Sc4Zr3MoN8 (R-3m) by r2SCAN => largest atomic magnetic moment 0.83 Bohr magnetons, magnetisation μ0M 0.07 T, abs((N_↑ − N_↓)/(N_↑ + N_↓)) at EF 28 %, energy advantage of parallel spin alignment over the best alternative arrangement 17.1 meV per magnetic atom
Ba3ScHfZrO8F (P4mm) by HSE06 => total magnetic moment per atom 0.0 μ_B/atom
NaZr6Ta3Nb6N12S6 (P-62m) by r2SCAN => compression modulus 102 GPa
InAlO3 (R3c) by r2SCAN => calculated minimum vertical gap between the valence and conduction bands 3.14 eV
Bi16HgZr15O56 (P1) by r2SCAN => volume per atom 15 Å^3/atom
CaNdNi4P4 (P4/mmm) by r2SCAN (remark: 4f moments left out) => total magnetic moment per atom 0.0 μ_B/atom
calcium hexaboride (CaB6) (Pm-3m) by r2SCAN => ΔHf -0.5 eV/atom; vs experiment: formation enthalpy = -0.177 eV/atom (298 K)
copper(II) chromate (CuCrO4) (Cmcm) by r2SCAN+U => density 4.23 g/cm3, decomposition energy ΔEd (compound minus competing phases) -36 meV/atom